{"formula": "bare α-quartz SiO2(0001), closed by siloxane bridges", "case": "band of the antisymmetric C-H stretch of CH3 bonded to N (the highest in wavenumber of 4 such; one mode per cell) at the reacting site after the step Hf(NEtMe)4 → Hf(NEtMe)3* + NEtMe*, simulation cell of 1.4 nm²", "xc": "r2SCAN+rVV10", "remark": "the product may have lower forms", "average length of the stretching bonds [angstrom]": 1.076, "Cartesian spring constant between the bonded atoms along the internuclear axis [eV/Å²]": 33.7}